Calculated properties

## freestanding (101)-oriented tetragonal HfO2 (P42/nmc) thin film with a thickness of 6 cation layers, indexed on a 3.6 × 3.6 × 5.2 Å cell, 1×2 cell, bare, doped with 1 Si for Hf per 89 Å² cell, dopants in the outermost cation layer
LDA on r2SCAN+rVV10 geometries results
remark: the same calculation in r2SCAN+rVV10 missed its lab check; the doped film is only metastable
seg. energy vs. mid-slab position (negative = favourable): 0.072 eV per Si

## M-phase (P21/c) ZrO2 (-111) film with 6 layers of metal ions and vacuum on both sides, bare, doped with 1 Si for Zr per 44 Å² cell, dopants in the outermost cation layer
r2SCAN on r2SCAN+rVV10 geometries results
remark: the same calculation in r2SCAN+rVV10 missed its lab check
seg. energy vs. mid-slab position (negative = favourable): -1.111 eV per Si